{"formula": "alpha-BeH₂", "sg": "Ibam", "lab value": "BeH2 (amorphous): density = 0.65 g/cm³ (298 K)", "xc": "r²SCAN", "density [g/cm³]": 0.78, "energy above competing phases [meV/atom]": -90, "cohesive energy [eV/atom]": 2.91}
{"formula": "AcNiPb", "sg": "P6̄m2", "xc": "r²SCAN", "net moment [μB/atom]": 0.00}
{"formula": "LiCa2Tl", "sg": "Fm-3m", "xc": "r²SCAN", "volume [Å³/atom]": 28.4}
{"formula": "MgO₂", "sg": "Pnnm", "lab value": "MgO2 (Pa-3): formation enthalpy = -148.9 kcal/mol, or -2.152 eV/atom (298 K)", "xc": "r2SCAN+rVV10", "energy of formation [eV/atom]": -1.90}
{"formula": "Li₃NbO₄", "sg": "P6₃mc", "xc": "r²SCAN", "net moment [μB/atom]": 0.00}
{"formula": "Ba₅Sb₄", "sg": "Cmce", "xc": "r2SCAN+rVV10", "net moment [μB/atom]": 0.00}
{"formula": "KMgVO₄", "sg": "Cmcm", "xc": "r²SCAN", "energy of formation [eV/atom]": -2.61}
{"formula": "CeNiGe", "sg": "F4̄3m", "case": "temperature: 300", "xc": "Boltzmann equation in PET-OMat (on a structure that the potential relaxed and DFT didn't)", "free path beyond which half of the heat is carried at 300 K by the Boltzmann equation in a learned potential [nm]": 8.6}